Simulation summary

Mg2ScWO6 (magnesium scandium tungsten oxide) (No. 146), Sr dopant on a Mg site (SrMg) (site 2 of 2), 1 of 8 replaced
functional: r2SCAN
remark: doubtful
substitution energy: 0.44 eV

Zr5AlSb3 (zirconium aluminum antimonide) (No. 193), Sn dopant on an Al site (SnAl), 1 of 4 replaced
functional: r2SCAN+SOC
remark: doubtful: it includes the strain energy of another functional's geometry
substitution energy: 0.27 eV

MgLa2MnC (magnesium lanthanum manganese carbide) (No. 123), N dopant on a C site (NC), 1 of 6 replaced
functional: HSE06
remark: doubtful: it includes the strain energy of another functional's geometry
substitution energy: -2.28 eV

chalcopyrite AlAgTe2, Fe dopant on an Al site (FeAl), 1 of 8 replaced
functional: r2SCAN+rVV10
substitution energy: 1.65 eV

two-layer pseudowollastonite (CaSiO3), Ba dopant on a Ca site (BaCa) (site 2 of 2), 1 of 6 replaced
functional: PBEsol
substitution energy: 0.49 eV

Al2Ga3N4P (No. 8), Mg dopant on an Al site (MgAl) (site 1 of 2), 1 of 6 replaced
functional: r2SCAN+D3(BJ)-ATM
substitution energy: 0.98 eV

NiRh2S4 (nickel rhodium sulfide) (No. 141), Co dopant on a Ni site (CoNi), 1 of 4 replaced
functional: r2SCAN
substitution energy: 0.38 eV

CaGeO3 wollastonite (P-1), Bi substituting for Ge (site 2 of 3), 1 in 6
functional: PBEsol
substitution energy: 3.73 eV

SrCa2Zn2 intermetallic (No. 12), La dopant on a Sr site (LaSr), 1 of 5 replaced
functional: PBEsol
substitution energy: 0.38 eV

TeSe3O (P1), As substituting for Se (site 4 of 6), 1 in 18
functional: PBEsol
substitution energy: 0.99 eV

ordered CsNa0.5Li1.5As (No. 6), Sr dopant on a Na site (SrNa), 1 of 4 replaced
functional: SevenNet-0 (machine-learned potential)
substitution energy: -0.48 eV

Hf2CrSi2 (hafnium chromium silicide) (No. 127), W dopant on a Cr site (WCr), 1 of 6 replaced
functional: PBEsol
substitution energy: -0.33 eV

Pb8S5Se3 (Pm), As substituting for S (site 2 of 5), 1 in 10
functional: r2SCAN+rVV10+SOC
remark: doubtful: it includes the strain energy of another functional's geometry
substitution energy: 1.64 eV

Pb3SnS4 (Pm), Cu substituting for Sn, 1 in 4
functional: rVV10
substitution energy: 1.30 eV

ordered In0.75Ga0.25As0.5Sb0.5 (No. 38), Cd dopant on an In site (CdIn) (site 2 of 2), 1 of 12 replaced
functional: HSE06
remark: doubtful: it includes the strain energy of another functional's geometry
substitution energy: 0.85 eV

hexagonal GaInO3 (No. 194), P dopant on a Ga site (PGa), 1 of 6 replaced
functional: HSE06
substitution energy: 3.82 eV